According to rev-vdW-DF2, the transition state of hydrogen in-diffusion at the scandium-terminated ScSi(010) surface (axes c < a < b, the most weakly bound atom of an adsorbed layer of 10.3 H atoms/nm² (6 per cell), with the others left on the surface, between its most stable site on the surface and that up to 2.15 Å deep) has a height of the hydrogen atom over the uppermost atoms of the pristine surface of -1.01 Å, a d_min(H–Si) of 1.68 Å, a d_min(H–Sc) of 1.90 Å, a nearest-neighbor H–H distance between this atom and the rest of the layer of 3.66 Å and a q_Bader(H) of -0.71 e.